## copper (space group Fm$\bar{3}$m, cubic), pair of substitutional Mg and F atoms on the Cu sublattice, 108-site supercell, 4.04 Å apart, on lattice sites 3.57 Å apart, sharing no host neighbours
r²SCAN results
closest F-Cu contact: 2.21 angstrom
off-center displacement of F: 0.47 angstrom